Calculated properties

- otherwise hydrogen-terminated Si(110) surface, reaction Br* + H* → HBr(g) (recombinative desorption) at two top atoms that face each other across a trough (Si-Br and Ge-H), in-plane supercell area of 1.25 nm²: r²SCAN+rVV10 (remark: not checked against measurements) reaction energy to the separated products 2.90 eV
- o-HfO2 (space group No. 29), Zr_Hf–O_i, charge +1, spin 1/2, about C1 symmetry, nucleus: Hf with 7 O at 2.03 to 2.25 Å, 4.56 Å from the atom with the most spin: r²SCAN on HSE06 geometries (remark: this charge is never the stable one; the electron may be partly the host's own; the isotropic part lacks core polarization) isotropic component of the ¹⁷⁷Hf hyperfine tensor 6.87 MHz, ¹⁷⁷Hf anisotropic hyperfine parameter b (A∥ = a + 2b) 1.14 MHz
- HfZrO4 (space group No. 7), F_O–Ti_Hf, polar orthorhombic phase, Hf and Zr in alternate (001) planes, charge +2, spin 1/2, on the O site with 1 Hf and 2 Zr at a mean 2.11 Å, about C1 symmetry, nucleus: O with 1 Ti at 1.88 Å, 1 Zr at 2.28 Å and 1 Hf at 2.53 Å, 2.22 Å from the atom with the most spin: HSE06 l = 1 component of the spin population in the atom's PAW sphere 0.343 electrons
- SiCl4 adsorbed on Si-terminated CoSi2(111) precovered with 1.3 iPr-amd per nm², 1.49 nm² cell, iPr-amd: N,N'-diisopropylacetamidinate: rev-vdW-DF2 (remark: this method missed its lab check on clean surfaces) binding energy to the surface (negative if bound) -0.46 eV
- the reaction SiH4* + F* → SiH3* + HF* on Ru(0001) precovered with 11.8 F per nm², 1.02 nm² cell: RPBE//rev-vdW-DF2 (remark: an adsorbed state may be short-lived; the barrier may be too high, as the path starts above the reactants' lowest state; only an estimate, as no saddle converged) E_a,rev (from separately adsorbed products) 2.97 eV
- reaction Al(CH3CH(CH2)CH3)3* → Al(CH3CH(CH2)CH3)2* + CH3CH(CH2)CH3* on Al/Ni-terminated NiAl(110) precovered with 1.2 iPr-dad per nm², 1.64 nm² cell, iPr-dad: 1,4-diisopropyl-1,4-diazabutadiene: optB88-vdW//rev-vdW-DF2 (remark: the same calculation in rev-vdW-DF2 missed its lab check on clean surfaces' barriers; it binds differently on the clean surface) ΔE_TS relative to the clean surface (gas-phase reference for both) 0.33 eV
- (OH + H)/Si(100)-(2×1) at one pair per dimer with all OH along the same edge of the row, reaction O-H* + O-Sn(NMe2)3* → (O)2Sn(NMe2)2* + HNMe2 (later ligand exchange; following O-H* + Sn(NMe2)4 → O-Sn(NMe2)3* + HNMe2; the grafted Sn is bonded to one O of the surface), in-plane supercell area of 1.18 nm²: r²SCAN+rVV10 (remark: may be largely strain) length of the newly formed Sn–O bond in the product 1.99 Å
- OH⁻-mediated Ge–Si bond scission in the SiGe model cluster GeH2(SiH3)-SiH3 in water, direct mechanism with no adduct intermediate, 2 additional explicit waters, etchant concentration 1 mol/L: PBE0-D3(BJ)/SMD//B3LYP-D4 (remark: this method missed its lab check; the change with temperature is unreliable; ωB97M-V's barriers for Ge and SiGe are far above those from measured etch rates) base-10 logarithm of the per-bond Eyring rate in s⁻¹ at 80 °C and an etchant concentration of 1 mol L⁻¹ -3.5
- AuAl2 (space group No. 225), K_Au center, element-rich limits at μ_i = μ_i(pure element) or where a vacancy formation energy reaches zero, other compounds neglected: RPBE on r²SCAN geometries (remark: not checked against measurements) dissolution energy of K from bulk K (Au-rich) 5.29 eV, dissolution energy of K from bulk K (Al-rich) 4.03 eV
- a-Ga-Zn-O (cation ratio Ga:Zn = 1:5), O atom (neighbours Zn at 1.79 Å (which has 3 O), Zn at 1.91 Å (4 O), Zn at 1.91 Å (4 O); 3.02 Å from the defect) at an O vacancy (charge 0; the missing O was bonded to 1 Ga and 2 Zn; nearest metals Ga at 1.5 Å, Zn at 1.5 Å, Zn at 2.2 Å, Zn at 3.2 Å and Zn at 3.6 Å), broadening width 1 eV, energies corrected to reproduce the experimental peak in ZnO: r²SCAN with half a core hole (remark: not checked against measurements; a learned potential made the glass) O K-edge absorption cross section at the 1st of 4 peaks 0.88 Mb, σ_abs at O K-edge peak 2 of 4 0.92 Mb, oxygen K-edge X-ray absorption cross section at peak 3 of 4 0.56 Mb, photoabsorption cross-section σ at O K-edge peak 4 of 4 0.61 Mb
- reactant complex of the gas-phase ligand exchange Mo(N(CH3)2)4 + Al(CH3)3 → Mo(N(CH3)2)3(CH3) + Al(N(CH3)2)(CH3)2, total electron spin 0: PBE0-D3(BJ)//ωB97X-D3(BJ) (ωB97X-V for some structures) (remark: not checked against measurements; spin-contaminated) enthalpy at 298 K with respect to the infinitely separated reactants -90.4 kJ mol⁻¹
- C DB with three Si nearest neighbours near the interface of SiO2/4H-SiC, polar faces, 0.8 Å into the 4H-SiC from interface 2, the C face, (000-1), of 4H-SiC against SiO2, total charge 0, reaction: C• + H2S → C-SH + H: HSE06 (remark: one path at one site in one model; the bonds that change differ from those named; the end is hardly a minimum; not checked against measurements) activation energy of the reverse reaction 0.02 eV, E_FS − E_IS 2.14 eV
- pristine (0001) facet of β-phase Si3N4, surface N atom (bonded to 3 Si, and to Si of the adsorbate; 1.5 Å below the adsorbate-free surface's top heavy atom) beside the adsorbed product of the step SiCl3* → SiCl2* + Cl* (earlier: Si2Cl6 dissociates at its bond to SiCl3; SiCl3 = trichlorosilyl), surface coverage 0.67 nm⁻²: r²SCAN ΔSCF on r²SCAN+rVV10 geometries (remark: its lab check passed, but had no case like this; the surface is metastable, as it has a lower form; the product may have lower forms) N 1s core-level binding energy (CLBE, from the surface's pre-adsorption vacuum level, aligned to one measured peak) 403.82 eV, ΔBE(N 1s) vs. the substrate peak 1.18 eV, initial-state part of BE(N 1s) − BE(substrate N 1s) 1.39 eV, screening component of the substrate-referenced nitrogen 1s binding-energy shift -0.21 eV
- Nb (space group No. 229), pair of hydrogen and oxygen interstitials, 108-site supercell, H–O distance 2.59 Å, 2 shared host neighbors, H coordinated by 4 Nb and O by 6 Nb: PBEsol on rescaled r²SCAN geometries (remark: not checked against measurements) binding energy (positive for attraction) -0.073 eV
- α-cristobalite SiO2(101) with 4.9 single silanols per nm², etch step (*O)2SiF2 + HCOOH(g) → (*O)SiF2(OCHO) + *OH (HCOOH breaking the Si-O back bond; once the site has reacted with 1 HF), 1.63 nm² cell: HSE06-D3(BJ)//r²SCAN+rVV10 (remark: r2SCAN+rVV10 missed its lab check on barriers; a higher saddle may lie on the way) transition state energy E_TS referenced to the free reactants 0.24 eV, activation energy of the reverse reaction 0.12 eV
- thermal ALD of iridium on Ir(111) with IrCl3 as the precursor and 1,3-cyclohexadiene as the co-reactant, doses: 10 Pa for 2 s then 100 Pa for 10 s, with 5 s purges, chd: 1,3-cyclohexadiene: a mean-field microkinetic model on r²SCAN+rVV10//rev-vdW-DF2 (worse than guessing on published processes) (remark: this model missed its lab check; unlimited, CVD-like growth from an endless supply of gas, with solid C favoured) net growth per cycle (GPC) of Ir at 400 °C 10 atoms/nm²